Calculations on N on O's site next to Si on Al's site in rhombohedral LaAlO3 (R-3c) with hybrid DFT (HSE06) (remark: N_O–Si_Al(+5) may not be converged; shallow levels aren't counted) yield a highest stable charge state of 5 e.
With hybrid DFT (HSE06), we obtain for Zr on Ga's site next to a vacancy of O in beta-Ga2O3 (C2/m) (remark: Zr_Ga–v_O(+3) is lower with its parts further apart; shallow levels aren't counted) a highest stable charge state of 3 e.
With hybrid DFT (HSE06), we obtain for the Ga-Ga pair (Ga_Zr–Ga_Zr) in monoclinic zirconium oxide (remark: shallow levels aren't counted) a highest stable charge state of 0 e and a q_min (most negative stable charge) of -2 e.
With hybrid DFT (HSE06), we obtain for interstitial H next to interstitial O in monoclinic HfO2 (P21/c) (remark: shallow levels aren't counted) a highest stable charge state of 3 e and a q_min (most negative stable charge) of -3 e.
With hybrid DFT (HSE06), we obtain for the Be-vacancy pair (Be_Ga–V_Ga) in gallium(III) antimonide (GaSb) (remark: Be_Ga–v_Ga can rearrange into a lower defect; shallow levels aren't counted) a highest stable charge state of -1 e.